Computed values

adsorbate-free GaAs(110) at an in-plane lattice strain of +3.0%, neutral In atom on Ga's site, 1.44 nm² cell by r2SCAN+rVV10 => Bader charge of In in the top atomic layer 0.75 e, In Bader charge, second atomic layer 0.80 e, Bader charge of In in the third atomic layer 0.80 e, Bader charge of the In atom in the fourth atomic layer 0.82 e, net Bader charge on the In atom in the sixth atomic layer 0.82 e